{"formula": "Y2ScZn", "sg": "P4mm", "case": "(110) surface, 4.8 Å film", "xc": "DFT-HSE06", "calculated band-gap energy [eV]": 0.00}